{"compound": "orthorhombic Pd₂InSb(100) surface", "space_group": "#51", "system": "10.5 Å film", "method": "PET-OMat-S (machine-learned potential)", "γ_surf [J m-2]": 0.47}
{"compound": "rhombohedral ordered Cd₀.₂Zn₀.₈S(112̄0) surface", "space_group": "#160", "system": "5.8 Å film", "method": "DFT (PBEsol)", "γ_surf [J m-2]": 0.51}
{"compound": "YCoO3", "space_group": "R-3c", "system": "(11-20) surface, 5.3 Å film", "method": "DFT (PBEsol)", "γ_surf [J m-2]": 1.24}
{"compound": "orthorhombic yttrium niobate(010) surface", "space_group": "#44", "system": "6.6 Å film", "method": "PET-OMat-S (machine-learned potential)", "γ_surf [J m-2]": 0.71}
{"compound": "orthorhombic CaPtGa(010) surface", "space_group": "#62", "system": "8.8 Å film", "method": "DFT (PBEsol)", "γ_surf [J m-2]": 1.11}
{"compound": "hexagonal cadmium sulfide(112̄0) surface", "system": "6.2 Å film", "method": "DFT (PBEsol)", "γ_surf [J m-2]": 0.42}
{"compound": "zinc-blende ZnO(110) surface", "system": "8.1 Å film", "method": "DFT-LDA", "remark": "doubtful: it includes the strain energy of another functional's geometry", "γ_surf [J m-2]": 1.19}
{"compound": "rock-salt ScSe", "space_group": "Fm-3m", "system": "(001) surface, 10.9 Å film", "method": "DFT (PBE)", "γ_surf [J m-2]": 0.29}